Calculated properties

Ag2HgSiTeSe3 in Cm, (010) surface / the study of adsorption in HSE06+D4 (starting from r²SCAN+rVV10's structures) / adsorption energy of CO by HSE06+D4: -0.53 eV
Cd5TeS4 in I-4m2 / derived from a search for surface states (r²SCAN) (remark: may differ on a face or cut of like energy) / share of the crystal's semilocal gap that the face keeps: 82 %